Calculated properties

- LaMg2Si2 (lanthanum magnesium silicide) [I4/mmm]: r²SCAN free-carrier plasma frequency 4.66 eV, √⟨v_F²⟩ 6.46 ×10⁵ m/s, ρλ 15.4 ×10⁻¹⁶ Ω m², minimum plasma frequency 3.23 eV, maximum plasma energy ħω_p 6.65 eV, ρλ product along the best axis 7.98 ×10⁻¹⁶ Ω m²